DFT results

Within DFT-PBEsol, Sc2SbSe [#123] (remark: without LO-TO splitting) is found to have a highest phonon wavenumber at q = 0 (without LO–TO splitting) of 267 1/cm.
SrAu2InSn [Imm2] was studied in DFT-PBEsol (remark: without LO-TO splitting), where its highest phonon wavenumber at q = 0 (without LO–TO splitting) equals 180 1/cm.
Within DFT-PBEsol, MoSbAs [Cmc21] (remark: without LO-TO splitting) is found to have a highest phonon wavenumber at q = 0 (without LO–TO splitting) of 259 1/cm.
Within DFT-PBEsol, MoRu3Cu2 [P4/mmm] (remark: without LO-TO splitting) is found to have a highest phonon wavenumber at q = 0 (without LO–TO splitting) of 257 1/cm.
Within DFT-PBEsol, CsKYInCl6 [R3] (remark: without LO-TO splitting) is found to have a highest phonon wavenumber at q = 0 (without LO–TO splitting) of 264 1/cm.
HfTiSe2Te2 [Pm] (+1.5% biaxial strain in the (100) plane) was studied in rVV10 (remark: without LO-TO splitting), where its highest phonon wavenumber at q = 0 (without LO–TO splitting) equals 242 1/cm.
Within rVV10, magnesium gallium selenide [#166] (using the MgAl2Se4 cell parameters) (remark: without LO-TO splitting) is found to have a highest phonon wavenumber at q = 0 (without LO–TO splitting) of 300 1/cm.
Within DFT-PBEsol, In2Ga2Sb3As [P3m1] (-3% biaxial strain in the (0001) plane) (remark: without LO-TO splitting) is found to have a highest phonon wavenumber at q = 0 (without LO–TO splitting) of 221 1/cm.